PBE gives orthorhombic HfWC2 (Pmm2) a formation energy of -0.09 eV atom⁻¹.
PBEsol gives tetragonal Fe3Pt2Ni3 (P4mm) (under uniaxial strain of -4.5% in the [110] direction) an a-axis lattice constant of 3.536 Å, a cell length c of 7.559 Å, a D_calc of 12.91 g cm⁻³, a mean distance to the closest neighbouring atom of 2.445 Å, a shortest bond length from Fe to its first coordination sphere of 2.445 Å and a largest Fe–ligand distance in the first coordination shell of 2.692 Å.